Relaxed structures from a DFT study of Ru on W's site beside an adatom of H in free-standing monolayer 2H-WSe2

They can include metastable forms and reference structures, such as a clean host or a free molecule. Learned potentials proposed many of the starting structures, and made any amorphous part.

A slab (HRuSe72W35, net moment 1 μB), relaxed in HSE06:
109
Lattice="19.7233 0 0 -9.8616 17.0809 0 0 0 19" pbc="T T F"
Se -8.092 16.054 7.18
Se -4.866 16.105 7.247
Se -0.039 1.91 7.28
Se 3.287 1.892 7.261
Se 6.584 1.898 7.271
Se 9.863 1.901 7.295
Se 13.137 1.9 7.322
Se -1.662 4.742 7.3
Se 1.634 4.748 7.274
Se 14.778 4.743 7.321
Se 4.929 4.75 7.278
Se 8.217 4.753 7.292
Se 11.499 4.751 7.307
Se -3.294 7.584 7.306
Se -0.004 7.586 7.297
Se 3.287 7.593 7.294
Se 6.575 7.603 7.298
Se 9.857 7.604 7.306
Se 13.14 7.597 7.31
Se -4.927 10.426 7.3
Se -1.636 10.427 7.297
Se 1.651 10.437 7.3
Se 4.937 10.45 7.31
Se 8.22 10.46 7.322
Se 11.494 10.451 7.311
Se -6.555 13.258 7.293
Se -3.263 13.263 7.281
Se 0.016 13.277 7.297
Se 3.303 13.293 7.325
Se 9.824 13.321 7.344
Se -1.62 16.122 7.282
Se 1.65 16.13 7.306
Se 4.935 16.139 7.347
Se 16.395 1.879 7.353
Se 6.588 13.322 7.355
Se 8.272 16.217 7.516
Ru 0.325 0.023 8.784
W 1.618 2.842 8.917
W 4.932 2.841 8.924
W 8.211 2.848 8.947
W 3.28 5.683 8.944
W 6.567 5.696 8.949
W -8.186 14.248 8.946
W -4.898 14.226 8.935
W -1.634 14.225 8.949
W -6.524 17.03 8.892
W -3.269 17.077 8.932
W 9.859 0 8.956
W 13.126 0.001 8.987
W 11.488 2.853 8.971
W 14.764 2.856 8.997
W 18.018 2.863 8.978
W -0.002 5.683 8.954
W 9.853 5.701 8.963
W 13.135 5.703 8.974
W 16.431 5.694 8.974
W -1.645 8.533 8.962
W 1.643 8.535 8.957
W 4.929 8.539 8.961
W 8.214 8.548 8.969
W 14.791 8.539 8.969
W 11.498 8.551 8.971
W -6.566 11.377 8.964
W -3.279 11.378 8.956
W 0.005 11.38 8.96
W 3.286 11.384 8.973
W 6.571 11.392 8.985
W 9.866 11.406 8.986
W 1.641 14.232 8.971
W 4.923 14.242 9.011
W 16.351 0.026 9.075
W 8.201 14.253 9.055
Se -0.031 1.815 10.534
Se 3.278 1.87 10.557
Se 6.563 1.894 10.596
Se 9.84 1.899 10.62
Se 13.111 1.907 10.649
Se 1.639 4.712 10.603
Se 4.922 4.728 10.599
Se 8.204 4.743 10.613
Se -1.64 4.754 10.636
Se 11.487 4.753 10.631
Se 14.775 4.767 10.643
Se -3.287 7.593 10.631
Se 0.002 7.58 10.617
Se 3.283 7.575 10.613
Se 6.567 7.585 10.621
Se 9.854 7.595 10.629
Se 13.141 7.601 10.632
Se -4.921 10.438 10.627
Se -1.639 10.431 10.621
Se 1.64 10.426 10.626
Se 4.923 10.425 10.634
Se 8.221 10.44 10.64
Se 11.512 10.446 10.636
Se -6.544 13.288 10.604
Se -3.275 13.28 10.612
Se -0.005 13.277 10.623
Se 3.267 13.273 10.645
Se 9.899 13.309 10.649
Se -8.181 16.147 10.553
Se -4.904 16.124 10.592
Se -1.645 16.127 10.609
Se 1.614 16.129 10.635
Se 16.402 1.949 10.683
Se 6.553 13.258 10.67
Se 4.846 16.129 10.692
Se 8.112 16.12 10.864
H 7.118 15.529 11.82

A slab (HRuSe72W35, charge -1), relaxed in HSE06:
109
Lattice="19.7233 0 0 -9.8616 17.0809 0 0 0 19" pbc="T T F"
Se -8.013 16.017 7.148
Se -0.067 1.878 7.345
Se 3.284 1.884 7.294
Se 6.586 1.901 7.296
Se 9.86 1.906 7.325
Se -1.668 4.74 7.327
Se 1.628 4.727 7.314
Se 4.923 4.751 7.313
Se 8.213 4.763 7.325
Se 11.492 4.763 7.338
Se -3.289 7.585 7.34
Se 0.001 7.574 7.339
Se 3.287 7.588 7.334
Se 6.574 7.612 7.335
Se 9.854 7.618 7.341
Se 13.138 7.611 7.343
Se -4.913 10.424 7.33
Se -1.622 10.42 7.331
Se 1.662 10.434 7.337
Se 11.497 10.465 7.342
Se -6.529 13.247 7.321
Se -3.239 13.253 7.305
Se 0.032 13.272 7.329
Se -4.821 16.093 7.26
Se -1.599 16.118 7.307
Se 1.656 16.13 7.336
Se 13.119 1.907 7.357
Se 16.351 1.904 7.377
Se 14.768 4.76 7.357
Se 4.943 10.458 7.351
Se 8.223 10.479 7.362
Se 3.315 13.3 7.367
Se 6.597 13.344 7.396
Se 9.826 13.35 7.38
Se 4.94 16.155 7.387
Se 8.316 16.289 7.64
Ru -9.358 17.077 8.817
W -6.48 16.998 8.905
W 9.867 0.001 8.985
W 13.117 0.001 9.023
W 1.6 2.823 8.955
W 4.934 2.837 8.951
W 8.208 2.853 8.975
W 11.476 2.865 9.002
W 14.738 2.873 9.032
W 17.945 2.874 9.011
W -3.287 5.701 9.009
W -0.004 5.667 8.991
W 3.274 5.676 8.981
W 6.564 5.702 8.983
W 9.849 5.712 8.994
W 13.124 5.719 9.006
W -4.926 8.544 9.001
W -1.641 8.53 8.997
W 1.647 8.533 8.995
W 4.93 8.543 8.999
W 8.213 8.56 9.005
W 11.497 8.567 9.003
W -6.552 11.371 8.993
W -3.264 11.375 8.986
W 0.016 11.376 8.994
W 3.291 11.387 9.011
W 6.574 11.41 9.025
W 9.877 11.427 9.018
W -4.867 14.221 8.956
W -1.618 14.221 8.977
W 1.646 14.237 9.006
W -8.151 14.268 8.96
W -3.245 17.074 8.954
W 16.313 0.087 9.121
W 4.931 14.257 9.053
W 8.202 14.273 9.094
Se -0.078 1.755 10.533
Se 3.282 1.85 10.576
Se 6.565 1.892 10.621
Se 9.833 1.903 10.648
Se 1.632 4.687 10.641
Se 4.92 4.721 10.63
Se 8.201 4.748 10.642
Se 3.283 7.569 10.65
Se -6.522 13.289 10.621
Se -3.256 13.275 10.64
Se -8.099 16.132 10.609
Se -4.866 16.115 10.615
Se -1.631 16.125 10.635
Se 13.09 1.915 10.68
Se 16.354 1.986 10.736
Se -1.646 4.748 10.679
Se 11.48 4.765 10.663
Se 14.763 4.787 10.674
Se -3.285 7.595 10.666
Se 0.005 7.569 10.65
Se 6.569 7.591 10.656
Se 9.854 7.607 10.66
Se 13.139 7.616 10.663
Se -4.908 10.44 10.659
Se -1.629 10.428 10.654
Se 1.647 10.424 10.663
Se 4.928 10.432 10.671
Se 8.23 10.458 10.672
Se 11.518 10.461 10.668
Se 0.005 13.275 10.655
Se 3.274 13.28 10.68
Se 6.561 13.277 10.714
Se 9.916 13.343 10.672
Se 1.613 16.132 10.67
Se 4.835 16.146 10.737
Se 8.116 16.173 10.87
H 7.15 15.583 11.852

A slab (HRuSe72W35, charge -1), relaxed in HSE06:
109
Lattice="19.7233 0 0 -9.8616 17.0809 0 0 0 19" pbc="T T F"
Se -0.001 2.13 7.146
Se 3.27 1.9 7.292
Se 6.573 1.886 7.311
Se 9.876 1.885 7.332
Se 8.228 4.729 7.322
Se 11.521 4.723 7.338
Se 14.808 4.722 7.34
Se -1.658 4.801 7.319
Se 4.936 4.751 7.294
Se 1.662 4.857 7.258
Se -3.294 7.611 7.327
Se -0.007 7.647 7.302
Se 3.294 7.635 7.304
Se 6.578 7.583 7.322
Se 9.868 7.569 7.336
Se 13.157 7.571 7.341
Se -4.941 10.438 7.338
Se 4.932 10.447 7.334
Se -1.652 10.464 7.328
Se 1.644 10.471 7.326
Se -6.594 13.264 7.324
Se -3.305 13.293 7.336
Se 0.001 13.301 7.335
Se -8.273 16.082 7.344
Se -4.958 16.126 7.312
Se -1.65 16.131 7.331
Se 1.664 16.13 7.349
Se 16.471 1.833 7.378
Se 13.183 1.88 7.36
Se 8.208 10.405 7.354
Se 11.503 10.408 7.355
Se 9.821 13.206 7.375
Se 3.31 13.3 7.364
Se 6.596 13.279 7.384
Se 4.99 16.12 7.394
Se 8.399 16.135 7.637
Ru 0.243 0.435 8.816
W 4.92 2.852 8.949
W 1.615 2.968 8.903
W 8.216 2.831 8.98
W 11.517 2.83 9.002
W 14.831 2.838 9.016
W -1.584 2.886 8.958
W -3.293 5.719 8.991
W 3.299 5.732 8.952
W 6.571 5.68 8.972
W 9.868 5.671 8.992
W 13.164 5.672 9
W 0.017 5.754 8.953
W -4.929 8.54 8.999
W 4.931 8.542 8.982
W 8.215 8.503 8.999
W 11.512 8.504 9.003
W -1.646 8.565 8.984
W 1.642 8.567 8.974
W 9.853 11.324 9.03
W -6.572 11.381 9.006
W -3.298 11.393 8.995
W -0.005 11.404 8.992
W 3.288 11.386 9.003
W 6.556 11.357 9.02
W 11.459 14.101 9.01
W -4.959 14.241 8.989
W -1.652 14.238 8.992
W 1.642 14.235 9.009
W -6.621 17.053 8.954
W -3.313 17.076 8.979
W -0.001 17.076 8.996
W 3.303 17.067 9.023
W 8.228 14.082 9.119
W 4.947 14.221 9.05
W 6.598 17.045 9.092
Se -8.384 16.133 10.531
Se 3.24 1.916 10.575
Se 6.545 1.898 10.627
Se 0.056 2 10.608
Se 4.917 4.737 10.619
Se 8.209 4.726 10.64
Se -1.618 4.786 10.619
Se 1.658 4.807 10.613
Se 0.003 7.621 10.637
Se 3.284 7.604 10.633
Se 6.561 7.562 10.645
Se -3.307 13.298 10.648
Se -4.99 16.149 10.638
Se -1.668 16.138 10.647
Se 9.855 1.891 10.653
Se 13.169 1.896 10.669
Se 16.509 1.913 10.67
Se 11.512 4.728 10.658
Se 14.815 4.742 10.666
Se -3.278 7.609 10.656
Se 9.863 7.557 10.66
Se 13.162 7.569 10.661
Se -4.93 10.437 10.663
Se 1.634 10.445 10.652
Se 4.912 10.409 10.667
Se 8.199 10.376 10.678
Se 11.524 10.389 10.671
Se -1.649 10.454 10.652
Se 6.535 13.193 10.734
Se 9.893 13.168 10.734
Se -6.576 13.279 10.677
Se -0.014 13.293 10.66
Se 3.273 13.274 10.677
Se 1.634 16.131 10.668
Se 4.914 16.122 10.711
Se 8.199 16.019 10.869
H 7.205 15.479 11.854

A slab (HRuSe72W35, charge -2, net moment 1 μB), relaxed in HSE06:
109
Lattice="19.7233 0 0 -9.8616 17.0809 0 0 0 19" pbc="T T F"
Se -7.997 16.018 7.129
Se -0.069 1.939 7.296
Se 3.292 1.893 7.283
Se 6.593 1.9 7.291
Se 9.868 1.902 7.324
Se -1.67 4.759 7.309
Se 1.634 4.758 7.288
Se 4.927 4.757 7.305
Se 8.218 4.76 7.32
Se 11.498 4.757 7.335
Se -3.293 7.589 7.332
Se -0.003 7.587 7.328
Se 3.284 7.598 7.322
Se 6.573 7.613 7.33
Se 9.853 7.616 7.339
Se 13.138 7.606 7.338
Se -4.917 10.425 7.325
Se -1.627 10.424 7.324
Se 1.654 10.437 7.332
Se 11.489 10.465 7.338
Se -6.523 13.245 7.308
Se -3.239 13.254 7.301
Se 0.028 13.271 7.326
Se -4.811 16.093 7.253
Se -1.593 16.117 7.305
Se 1.662 16.124 7.338
Se 13.129 1.894 7.359
Se 16.366 1.88 7.375
Se 14.774 4.75 7.353
Se 4.93 10.451 7.35
Se 8.21 10.478 7.362
Se 3.305 13.295 7.372
Se 6.556 13.312 7.367
Se 9.82 13.361 7.397
Se 4.951 16.138 7.393
Se 8.377 16.261 7.706
Ru 0.591 0.124 8.78
W 4.938 2.843 8.94
W 1.603 2.865 8.926
W -4.868 14.219 8.95
W -6.467 17 8.891
W -3.238 17.073 8.95
W 8.213 2.851 8.97
W 11.483 2.86 8.999
W 14.752 2.86 9.027
W 17.951 2.898 8.991
W -3.284 5.706 8.999
W -0.003 5.68 8.975
W 3.274 5.69 8.968
W 6.566 5.702 8.975
W 9.853 5.708 8.989
W 13.129 5.714 9
W -4.928 8.543 8.994
W -1.646 8.535 8.989
W 1.643 8.537 8.987
W 4.922 8.538 8.994
W 8.209 8.559 9.001
W 11.499 8.564 8.997
W -6.555 11.375 8.986
W -3.266 11.375 8.981
W 0.009 11.376 8.991
W 3.278 11.379 9.012
W 6.549 11.403 9.028
W 9.868 11.418 9.014
W -1.618 14.22 8.974
W 1.637 14.232 9.007
W -8.125 14.266 8.951
W 0.011 17.079 8.984
W 3.264 17.068 9.026
W 16.324 0.064 9.122
W 4.927 14.236 9.06
W 8.108 14.186 9.113
Se -0.064 1.79 10.504
Se 3.278 1.862 10.554
Se 6.564 1.894 10.613
Se 9.838 1.902 10.644
Se 1.635 4.705 10.627
Se 4.918 4.725 10.617
Se 8.203 4.747 10.635
Se 0.001 7.574 10.64
Se 3.277 7.57 10.644
Se -4.914 10.44 10.65
Se -1.636 10.428 10.65
Se -6.52 13.288 10.619
Se -3.26 13.275 10.634
Se -8.1 16.124 10.594
Se -4.867 16.119 10.608
Se -1.629 16.124 10.633
Se 13.102 1.908 10.676
Se 16.379 1.974 10.722
Se -1.641 4.758 10.667
Se 11.486 4.761 10.657
Se 14.771 4.78 10.664
Se -3.287 7.596 10.658
Se 6.566 7.588 10.65
Se 9.854 7.606 10.653
Se 13.14 7.612 10.656
Se 1.635 10.421 10.661
Se 4.912 10.417 10.671
Se 8.222 10.455 10.669
Se 11.513 10.461 10.66
Se -0.004 13.271 10.655
Se 3.258 13.272 10.681
Se 9.922 13.344 10.651
Se 1.615 16.127 10.671
Se 4.845 16.134 10.741
Se 6.507 13.235 10.765
Se 8.151 16.141 10.829
H 7.216 15.613 11.871

A slab (HRuSe72W35, charge +1), relaxed in rev-vdW-DF2:
109
Lattice="19.8263 0 0 -9.9132 17.1701 0 0 0 19" pbc="T T F"
Se 3.312 1.912 7.192
Se 6.62 1.91 7.211
Se 9.922 1.911 7.23
Se -0.014 1.952 7.185
Se -1.663 4.775 7.231
Se 1.653 4.794 7.201
Se 4.964 4.778 7.211
Se 8.268 4.774 7.226
Se 11.569 4.77 7.24
Se 14.869 4.76 7.25
Se -3.31 7.63 7.238
Se -0.003 7.639 7.224
Se 3.309 7.639 7.223
Se 6.616 7.638 7.23
Se 9.915 7.635 7.24
Se 13.215 7.63 7.243
Se -4.96 10.489 7.238
Se -1.652 10.493 7.232
Se 1.658 10.499 7.233
Se 4.963 10.501 7.24
Se 11.556 10.498 7.25
Se -6.609 13.343 7.231
Se -3.298 13.348 7.224
Se 0.008 13.356 7.233
Se -8.23 16.182 7.186
Se -4.935 16.204 7.2
Se -1.643 16.216 7.223
Se 1.662 16.218 7.24
Se 13.226 1.909 7.25
Se 16.517 1.872 7.282
Se 8.266 10.5 7.25
Se 3.317 13.362 7.25
Se 6.622 13.373 7.285
Se 9.88 13.369 7.282
Se 4.98 16.219 7.285
Se 8.284 16.23 7.354
Ru 0.117 0.068 8.756
W 6.608 0.003 8.895
W 9.912 0.004 8.912
W 13.21 0.008 8.934
W -1.65 2.868 8.92
W 1.645 2.873 8.865
W 4.958 2.863 8.884
W 8.261 2.863 8.905
W 11.565 2.863 8.923
W 14.87 2.86 8.944
W -3.306 5.724 8.923
W 0.004 5.727 8.901
W 3.307 5.721 8.895
W 6.61 5.723 8.904
W 9.913 5.724 8.918
W 13.217 5.723 8.926
W -1.652 8.585 8.914
W 1.654 8.585 8.908
W 4.959 8.583 8.912
W 8.262 8.584 8.923
W 11.564 8.585 8.926
W 14.868 8.584 8.923
W -6.609 11.445 8.923
W -3.304 11.446 8.914
W 0.001 11.447 8.914
W 3.306 11.447 8.923
W 6.611 11.437 8.934
W 9.911 11.449 8.944
W -8.254 14.306 8.92
W -4.952 14.31 8.9
W -1.651 14.31 8.907
W 1.654 14.309 8.923
W -6.602 17.158 8.864
W 4.951 14.306 8.957
W 8.249 14.321 9.01
W 6.614 17.153 9.01
Se 0.003 1.851 10.511
Se 3.295 1.902 10.546
Se -8.309 16.248 10.51
Se 6.6 1.909 10.577
Se 9.903 1.909 10.596
Se 13.206 1.914 10.619
Se 16.533 1.932 10.636
Se -1.639 4.782 10.597
Se 1.654 4.758 10.573
Se 4.954 4.761 10.577
Se 8.255 4.766 10.591
Se 11.56 4.771 10.605
Se 14.87 4.779 10.614
Se -3.301 7.635 10.602
Se 0.004 7.63 10.59
Se 3.303 7.621 10.586
Se 6.606 7.622 10.596
Se 9.912 7.626 10.605
Se 13.218 7.631 10.608
Se -4.952 10.495 10.603
Se -1.651 10.494 10.595
Se 1.649 10.487 10.596
Se 4.949 10.478 10.606
Se 8.261 10.48 10.619
Se 11.573 10.489 10.613
Se 3.287 13.345 10.619
Se 6.584 13.314 10.636
Se -6.591 13.36 10.597
Se -3.303 13.359 10.589
Se -0.007 13.355 10.596
Se 9.94 13.352 10.636
Se -4.965 16.223 10.574
Se -1.661 16.22 10.586
Se 1.635 16.217 10.605
Se 4.909 16.216 10.636
Se 8.166 16.161 10.874
H 7.118 15.554 11.815

A slab (HRuSe72W35, net moment 1 μB), relaxed in rev-vdW-DF2:
109
Lattice="19.8263 0 0 -9.9132 17.1701 0 0 0 19" pbc="T T F"
Se 3.302 1.911 7.242
Se -0.001 2.049 7.156
Se 1.664 4.832 7.23
Se 6.614 1.904 7.258
Se 9.926 1.904 7.277
Se 13.239 1.9 7.299
Se 16.537 1.86 7.322
Se -1.662 4.797 7.272
Se 4.964 4.777 7.251
Se 8.27 4.765 7.271
Se 11.575 4.76 7.285
Se 14.877 4.754 7.289
Se -3.31 7.64 7.279
Se 6.615 7.631 7.274
Se 9.918 7.624 7.285
Se 13.22 7.622 7.288
Se -0.004 7.66 7.261
Se 3.31 7.655 7.262
Se -4.964 10.492 7.285
Se -1.655 10.504 7.277
Se 1.656 10.51 7.276
Se 4.961 10.5 7.285
Se 8.261 10.483 7.298
Se 11.559 10.484 7.298
Se -6.617 13.343 7.275
Se 9.879 13.331 7.326
Se -3.308 13.354 7.276
Se 0.006 13.362 7.28
Se 3.321 13.364 7.303
Se 6.619 13.357 7.321
Se -8.265 16.177 7.259
Se -4.956 16.207 7.254
Se -1.649 16.216 7.273
Se 1.667 16.215 7.289
Se 4.995 16.21 7.331
Se 8.359 16.223 7.487
Ru 0.182 0.265 8.796
W 6.599 0 8.943
W -1.616 2.878 8.944
W 1.632 2.92 8.895
W 4.954 2.866 8.925
W 8.262 2.855 8.949
W 3.313 5.74 8.933
W 6.609 5.717 8.946
W 0.012 5.752 8.935
W 1.653 8.596 8.948
W -6.623 17.152 8.918
W 9.914 -0.001 8.96
W 11.572 2.855 8.968
W 14.889 2.857 8.983
W -3.307 5.734 8.962
W 9.918 5.714 8.961
W 13.226 5.713 8.968
W -4.956 8.584 8.967
W -1.653 8.595 8.955
W 4.958 8.584 8.955
W 8.261 8.569 8.968
W 11.569 8.571 8.971
W -6.61 11.446 8.971
W -3.308 11.45 8.96
W 3.305 11.446 8.97
W 6.602 11.431 8.983
W 9.909 11.421 8.993
W -0.001 11.454 8.959
W 11.552 14.246 8.975
W -4.965 14.312 8.952
W -1.654 14.311 8.956
W 1.652 14.309 8.971
W 4.964 14.299 9.008
W 3.309 17.166 8.982
W 8.245 14.227 9.065
W 6.618 17.145 9.051
Se 0.029 1.931 10.587
Se 3.28 1.913 10.579
Se 6.593 1.909 10.619
Se 9.907 1.905 10.64
Se -1.632 4.791 10.622
Se 1.661 4.792 10.611
Se 4.95 4.762 10.617
Se 8.256 4.76 10.632
Se 11.567 4.762 10.646
Se -3.297 7.64 10.645
Se 0.004 7.643 10.63
Se 3.303 7.632 10.628
Se 6.602 7.613 10.638
Se 9.914 7.614 10.648
Se 13.224 7.621 10.65
Se -4.954 10.494 10.648
Se -1.654 10.5 10.64
Se 1.646 10.492 10.641
Se -3.311 13.362 10.635
Se -0.009 13.358 10.644
Se -8.339 16.229 10.558
Se -4.985 16.228 10.622
Se -1.666 16.221 10.632
Se 13.223 1.909 10.658
Se 16.563 1.926 10.665
Se 14.882 4.772 10.654
Se 4.945 10.471 10.652
Se 8.253 10.459 10.665
Se 11.577 10.47 10.66
Se 3.289 13.344 10.663
Se 6.572 13.289 10.706
Se 9.938 13.305 10.699
Se -6.597 13.356 10.655
Se 1.64 16.216 10.652
Se 4.927 16.212 10.687
Se 8.216 16.144 10.869
H 7.187 15.562 11.844

A slab (HRuSe72W35, charge -1), relaxed in rev-vdW-DF2:
109
Lattice="19.8263 0 0 -9.9132 17.1701 0 0 0 19" pbc="T T F"
Se -8.074 16.107 7.123
Se -4.861 16.183 7.244
Se -0.067 1.899 7.322
Se 3.299 1.892 7.276
Se 6.617 1.91 7.277
Se 9.91 1.915 7.303
Se 13.19 1.916 7.332
Se -1.674 4.767 7.3
Se 1.636 4.754 7.295
Se 4.946 4.775 7.294
Se 8.254 4.786 7.304
Se 11.553 4.786 7.317
Se 14.847 4.781 7.335
Se -3.309 7.622 7.321
Se -0.001 7.616 7.318
Se 3.302 7.63 7.312
Se 13.207 7.648 7.322
Se 6.607 7.651 7.314
Se 9.905 7.656 7.32
Se -4.943 10.48 7.309
Se -1.635 10.476 7.31
Se 1.667 10.489 7.316
Se 4.966 10.512 7.329
Se 8.264 10.532 7.341
Se 11.554 10.519 7.321
Se -6.571 13.32 7.302
Se -3.263 13.325 7.284
Se 0.028 13.342 7.307
Se 3.329 13.369 7.344
Se -1.613 16.203 7.286
Se 1.663 16.215 7.314
Se 16.444 1.911 7.352
Se 6.627 13.41 7.371
Se 9.879 13.417 7.36
Se 4.967 16.236 7.359
Se 8.364 16.364 7.609
Ru 0.498 0.014 8.834
W -6.537 17.084 8.908
W 9.916 0 8.983
W 13.19 0 9.017
W 1.607 2.841 8.957
W 4.957 2.851 8.953
W 8.249 2.866 8.974
W 11.538 2.877 8.998
W 14.818 2.883 9.028
W 18.043 2.899 9.011
W -3.302 5.723 9.007
W -0.008 5.699 8.991
W 3.29 5.708 8.981
W 6.596 5.73 8.982
W 9.901 5.74 8.993
W 13.194 5.746 9.003
W -4.955 8.589 9
W -1.652 8.576 8.996
W 1.653 8.579 8.994
W 4.953 8.589 8.997
W 8.255 8.604 9.003
W 11.557 8.61 9.002
W -6.59 11.432 8.993
W -3.286 11.436 8.985
W 0.012 11.437 8.993
W 3.305 11.447 9.009
W 6.605 11.468 9.022
W 9.926 11.484 9.017
W -4.9 14.298 8.956
W -1.632 14.297 8.975
W 1.652 14.312 9.003
W 4.955 14.333 9.049
W -8.2 14.352 8.961
W -3.267 17.164 8.955
W 16.406 0.076 9.111
W 8.241 14.346 9.09
Se -0.077 1.785 10.563
Se 3.296 1.861 10.599
Se 6.597 1.901 10.642
Se 4.943 4.746 10.649
Se -6.563 13.36 10.64
Se -4.903 16.203 10.634
Se 9.885 1.912 10.665
Se 13.162 1.922 10.697
Se 1.639 4.716 10.66
Se -1.653 4.775 10.704
Se 8.243 4.771 10.661
Se 11.542 4.786 10.68
Se 14.841 4.806 10.691
Se -3.304 7.632 10.682
Se 0.002 7.612 10.669
Se 3.298 7.611 10.669
Se 6.601 7.63 10.674
Se 9.904 7.645 10.678
Se 13.208 7.653 10.681
Se -4.937 10.495 10.678
Se -1.641 10.484 10.673
Se 1.652 10.481 10.681
Se 4.952 10.488 10.689
Se 8.27 10.512 10.69
Se 11.575 10.514 10.687
Se -3.279 13.347 10.658
Se 0.001 13.346 10.672
Se 6.594 13.347 10.73
Se 3.289 13.351 10.697
Se 9.963 13.411 10.69
Se -8.154 16.213 10.652
Se -1.643 16.209 10.655
Se 1.623 16.217 10.686
Se 16.445 1.985 10.751
Se 4.867 16.23 10.752
Se 8.179 16.26 10.877
H 7.188 15.658 11.877

A slab (HRuSe72W35, charge -2, net moment 1 μB), relaxed in rev-vdW-DF2:
109
Lattice="19.8263 0 0 -9.9132 17.1701 0 0 0 19" pbc="T T F"
Se -8.094 16.1 7.13
Se -4.869 16.182 7.237
Se 3.297 1.896 7.265
Se 6.615 1.905 7.271
Se 9.916 1.908 7.299
Se 13.202 1.905 7.327
Se 16.466 1.895 7.344
Se -0.07 1.979 7.258
Se -1.673 4.796 7.276
Se 1.644 4.792 7.264
Se 4.947 4.777 7.282
Se 8.258 4.779 7.298
Se 11.559 4.776 7.31
Se 14.855 4.772 7.325
Se -3.311 7.631 7.309
Se -0.002 7.636 7.301
Se 3.303 7.644 7.295
Se 6.606 7.646 7.304
Se 9.905 7.648 7.312
Se 13.21 7.64 7.312
Se -4.948 10.484 7.303
Se -1.638 10.486 7.3
Se 1.663 10.499 7.304
Se 4.962 10.512 7.32
Se 8.256 10.519 7.331
Se 11.552 10.508 7.315
Se -6.574 13.321 7.287
Se -3.268 13.33 7.281
Se 0.024 13.347 7.3
Se 3.33 13.369 7.341
Se 6.614 13.39 7.34
Se -1.614 16.203 7.282
Se 1.67 16.211 7.312
Se 9.881 13.393 7.354
Se 4.982 16.224 7.351
Se 8.423 16.342 7.647
Ru 0.56 0.176 8.801
W 1.601 2.889 8.925
W 4.954 2.854 8.94
W -6.543 17.079 8.899
W -3.271 17.16 8.949
W 8.251 2.858 8.966
W 11.546 2.869 8.992
W 14.835 2.871 9.017
W 18.056 2.933 8.985
W -3.296 5.732 8.993
W -0.005 5.72 8.969
W 3.292 5.729 8.963
W 6.596 5.727 8.971
W 9.906 5.732 8.984
W 13.201 5.738 8.994
W -4.958 8.589 8.99
W -1.653 8.585 8.983
W 1.653 8.589 8.98
W 4.95 8.588 8.986
W 8.252 8.595 8.994
W 11.56 8.596 8.992
W -6.594 11.439 8.984
W -3.289 11.439 8.978
W 0.01 11.444 8.984
W 3.301 11.445 9.001
W 6.596 11.468 9.015
W 9.917 11.462 9.009
W -8.208 14.3 8.96
W -4.911 14.297 8.951
W -1.633 14.298 8.97
W 1.65 14.307 8.998
W 4.967 14.32 9.043
W 0.006 17.167 8.978
W 3.292 17.159 9.013
W 16.425 0.054 9.098
W 8.21 14.264 9.089
Se -0.064 1.85 10.551
Se 3.282 1.871 10.576
Se 6.59 1.9 10.63
Se 1.644 4.743 10.642
Se 4.938 4.749 10.633
Se 8.244 4.767 10.649
Se -6.566 13.357 10.644
Se -8.182 16.196 10.629
Se -4.918 16.206 10.628
Se -1.645 16.209 10.649
Se 9.89 1.908 10.658
Se 13.177 1.915 10.687
Se 16.476 1.973 10.726
Se -1.646 4.795 10.688
Se 11.549 4.779 10.67
Se 14.853 4.797 10.677
Se -3.304 7.637 10.67
Se 0.003 7.623 10.653
Se 3.296 7.62 10.658
Se 6.598 7.625 10.662
Se 9.905 7.638 10.668
Se 13.212 7.644 10.672
Se -4.943 10.496 10.666
Se -1.644 10.489 10.663
Se 1.649 10.484 10.672
Se 4.947 10.482 10.679
Se 8.26 10.498 10.683
Se 11.574 10.501 10.676
Se -3.285 13.349 10.651
Se -0.002 13.348 10.668
Se 3.29 13.349 10.688
Se 9.962 13.378 10.684
Se 1.631 16.213 10.679
Se 4.888 16.221 10.746
Se 6.573 13.322 10.752
Se 8.232 16.235 10.821
H 7.268 15.677 11.87
